orthorhombic NbMoCo (space group Fddd) was studied in r²SCAN, where its nearest neighbours (Co–Co) equals 2.43 Å, its nearest neighbours (Nb–Co) equals 2.54 Å and its nearest neighbours (Mo–Co) equals 2.56 Å.
Within r2SCAN+rVV10 shifted to the HSE06 gap, Cs2MgGeTe4 (space group I-42m) is found to have a refractive index at 589 nm (across c) of 2.65 and a refractive index at 589 nm (along c) of 2.87.